First-principles data

| Crystal | Symmetry | System | Theory | Remark | Result |
|---|---|---|---|---|---|
| TaW2Mo | Fm-3m | - | HSE06 | - | DOS within ~0.2 eV of E_F 0.334 states/eV per atom; ⟨v_F⟩ 9.279 10⁵ m/s |
| Ti2MnFe | P4/mmm | - | r²SCAN | doubtful | DOS within ~0.2 eV of E_F 0.608 states/eV per atom; ⟨v_F⟩ 3.665 10⁵ m/s; spin polarisation in the vicinity of the Fermi level -52.15 %; polycrystalline shear modulus in the Voigt-Reuss-Hill approximation 71.13 GPa; polycrystalline Young's modulus (Hill) 132.2 GPa; C11 184.0 GPa |
| HfTi2C2N(110) slab | I4mm | 4.4 Å thick | HSE03+SOC | - | DOS within ~0.2 eV of E_F 0.226 states/eV per atom |
| WCr5(110) slab | C2/m | 11.0 Å thick | AM05 | - | DOS within ~0.2 eV of E_F 0.996 states/eV per atom |
| Zr4GaPN2(11-20) slab | P-6m2 | 8.3 Å thick | BEEF-vdW | - | DOS within ~0.2 eV of E_F 0.495 states/eV per atom |
| Mg3RhAl3Si2 | P-62m | - | r2SCAN+SOC | doubtful | DOS within ~0.2 eV of E_F 0.364 states/eV per atom |
| Pt2Pd8Sn(001) slab | C2/m | 11.9 Å thick | r²SCAN | - | DOS within ~0.2 eV of E_F 1.314 states/eV per atom |
| NbMo4 | - | (010) film, approximately 9 Å thick, {110} in cubic notation | HSE06 | - | DOS within ~0.2 eV of E_F 0.679 states/eV per atom |
| CaLa2Ag6 | P6/mmm | - | PBEsol | - | DOS within ~0.2 eV of E_F 0.755 states/eV per atom; polycrystalline shear modulus in the Voigt-Reuss-Hill approximation 17.35 GPa; polycrystalline Young's modulus (Hill) 47.28 GPa; C11 110.6 GPa; C12 79.16 GPa; C13 44.08 GPa |
| PtNiO2 | - | (11-20) film, thickness: approx. 7 Å, indexing: ordered cell, substitution: Co for outermost Ni | HSE06 | - | DOS within ~0.2 eV of E_F 0.248 states/eV per atom; spin polarisation in the vicinity of the Fermi level 88.65 %; maximum local spin moment 2.218 μB |
| VMo(110) slab | Pm-3m | 8.6 Å thick | LDA | - | DOS within ~0.2 eV of E_F 0.956 states/eV per atom |
| SrNiGeN(100) slab | P4/nmm | 7.5 Å thick | MGGAC | - | DOS within ~0.2 eV of E_F 0.176 states/eV per atom |
| HfMoSi4 | P4/mmm | (110) surface, 6.8 Å film | LDA | - | DOS within ~0.2 eV of E_F 0.665 states/eV per atom |
| TiNi2Sn | Fm-3m | (110) surface, 6.4 Å film | PBEsol | - | DOS within ~0.2 eV of E_F 0.992 states/eV per atom |
| Fe3As | P63/mmc | (0001) surface, 8.4 Å film | r2SCAN+rVV10 | - | DOS within ~0.2 eV of E_F 0.706 states/eV per atom; spin polarisation in the vicinity of the Fermi level -34.47 %; maximum local spin moment 2.971 μB |
| MgAuSb(110) slab | F-43m | 11.4 Å thick | r²SCAN | - | DOS within ~0.2 eV of E_F 0.197 states/eV per atom |